Simulation summary

We ran r2SCAN+D4 on the (100) surface of Mg2Zn3S5 (Imm2) (5.8 Å film) and found that its theoretical band-gap energy is 3.31 eV.